Crystal & Symmetry & Case & Functional & Remark & Result \\
\hline
lutetium monotelluride (LuTe) & P-6m2, hexagonal & - & SCAN & - & N(E) within ~0.2 eV of E$_{F}$ 0.957 states/eV per atom; Fermi-surface average of v$_{F}$ 3.926 10⁵ m/s \\
Ti$_{3}$AlN$_{2}$ MAX phase & - & - & PBEsol & - & V/N 11.7 Å^3/atom \\
Ag$_{2}$AuCu$_{5}$ & Imma, orthorhombic & - & PBEsol & - & V/N 13.4 Å^3/atom \\
WV$_{3}$C$_{2}$N$_{2}$ & P-6m2, hexagonal & - & LDA & doubtful: it includes the strain energy of another functional's geometry & E$_{f}$ -0.71 eV/atom \\
Cs$_{3}$MoO$_{3}$F$_{3}$ & R3, rhombohedral & - & AM05 & doubtful: it includes the strain energy of another functional's geometry & E$_{f}$ -2.65 eV/atom \\
La3BiSe2 & P-3m1 & +0.5% biaxial strain in the (0001) plane & r2SCAN & - & V/N 31.2 Å^3/atom \\
Tl2LiCrH6 & P-3m1 & - & MACE-MPA-0 (machine-learned potential) & - & V/N 13.7 Å^3/atom \\
Co3Pt2Ni3 & R3m & - & PBEsol & - & V/N 11.9 Å^3/atom \\
TaRh & Pm-3m, cubic & in the unit cell of ScRh & r2SCAN & - & optical extinction coefficient at a wavelength of 589 nm 1.530; RI at 193 nm 1.201 \\
orthorhombic cobalt rhenium oxide CoReO₄ & Cmmm & - & PBEsol+DMFT & - & largest local d moment surviving at long times in the paramagnet 0.253 Bohr magnetons; maximum instantaneous local moment of a d shell 1.290 Bohr magnetons; m*/m$_{band}$ 1.244 \\
Ge$_{5}$Si$_{5}$C$_{2}$ & Cm, monoclinic & +1.6% uniaxial strain parallel to [010] & r2SCAN & - & N(E) within ~0.4 eV of E$_{F}$ 0.102 states/eV per atom; energy difference ΔE with respect to the unstrained lattice 2.015 meV atom⁻¹; uniaxial stress (tension positive) 2.423 GPa \\
MnNi$_{2}$Mg$_{3}$ & P4/mmm, tetragonal & - & MACE-MPA-0 (machine-learned potential) & not the ground state & V/N 15.3 Å^3/atom \\